DFT results

Q: What does DFT-PBEsol give for FeCo3Si2 in C2/m (C2/m order with 41% unlike pairs)?
A: The mean atomic volume is 10.4 Å3/atom.